*BH3 → *BH2 + *H on (CH3)3CN*-precovered Mo(321), 3.0 (CH3)3CN* nm⁻², slab cell with a surface area of 1.67 nm² by RPBE//rev-vdW-DF2 (remark: the layer has a lower arrangement that the search missed; counts from the reactant's rearranged layer; the search may have missed a lower arrangement of the layer; any barrier to entering the layer is left out) => energy of the transition state relative to the gas-phase reactant -2.33 eV
reaction Ru(cymene)(chd)* → Ru(cyclo[CH2CHCHCHCHCH])(cymene)* + H* on Ru(0001) precovered with 5.0 O per nm², 1.59 nm² cell, chd: 1,3-cyclohexadiene, cymene: p-cymene by optB88-vdW//rev-vdW-DF2 (remark: the same calculation in rev-vdW-DF2 missed its lab check on clean surfaces' barriers; any barrier to entering the layer is left out) => energy of the transition state relative to the gas-phase reactant -0.69 eV